We ran DFT (PBE) on In on the Sn site (site 2 of 2) in orthorhombic Sn₂Cu₃Ag₃ [Pmm2, No. 25] (dopant: In, 12.5%) (remark: doubtful: this method may have relaxed the cell to another structure than the given one) and found that its density of states within about 0.4 eV of the Fermi level is 0.278 states/eV per atom.
We ran r2SCAN meta-GGA on a (11-20) slab of hexagonal molybdenum phosphide [P6₃/mmc, No. 194] (film 12.9 angstroms in thickness) and found that its surface energy is 1.78 J/m2.
When a (100) slab of orthorhombic ordered Cd₀.₅Zn₀.₅F₂ [Cmmm, No. 65] (film 13.9 angstroms in thickness) is calculated with DFT (PBE), the electron affinity is 5.87 eV.
When a (11-20) slab of rhombohedral FeCo [R-3m, No. 166] (film 3.8 angstroms in thickness) is calculated with DFT (PBE), the mean distance to the nearest neighbour is 2.370 Å, the distance between the film's outermost nuclei is 2.412 Å and the shortest distance between two atoms is 2.246 Å.
We ran MACE-MPA-0 (machine-learned potential) on hexagonal InNb₄C₃ [P6₃/mmc, No. 194] and found that its bulk modulus is 226 GPa.
When a neutral Ga self-interstitial in tetragonal Al₂GaAs₃ [I-4m2, No. 119] (30-atom supercell, elemental reference states) is calculated with RPBE (remark: doubtful: it includes the strain energy of another functional's geometry), the formation energy is 3.29 eV.
We ran DFT (PBE) on a (10-10) slab of C14 Mg₂Sr (film 5.6 angstroms in thickness) (remark: doubtful: it includes the strain energy of another functional's geometry) and found that its surface energy is 0.52 J/m2.
We ran DFT (PBE) on Sr4Zr3SnO12 [P4/m] (remark: doubtful) and found that its hole mass (harmonic mean over directions) is 2.514 m_e.
When a neutral missing N atom in 3C-aluminum nitride (54-atom supercell) is calculated with DFT (PBEsol) (remark: doubtful: the moment doesn't fit the electron count, so bands are partly filled on this k-mesh), the calculated widest gap near the Fermi level is 2.638 eV and the calculated gap between filled and empty levels is 0.000 eV. When undoped AlN (zincblende, F-43m) is measured, the band gap is 5.34 eV.
When Zn on the Ge site in rhombohedral PdCo₃GeSi₃ [R3, No. 146] (1 in every 4 substituted) is calculated with AM05, the density of states within about 0.4 eV of the Fermi level is 0.329 states/eV per atom.
When rhombohedral ordered Zn₀.₅Hg₀.₅Se₀.₅Te₀.₅ [R3m, No. 160] is calculated with r2SCAN meta-GGA, the lattice constant a is 4.319 Å, the lattice constant c is 21.52 Å, the density is 6.773 g/cm³, the mean distance to the nearest neighbour is 2.611 Å and the shortest distance between two atoms is 2.580 Å.
We ran DFT (PBEsol) on rhombohedral AlAgAu [R3m, No. 160] and found that its density of states within about 0.2 eV of the Fermi level is 0.251 states/eV per atom and its mean Fermi velocity is 10.51 10⁵ m/s.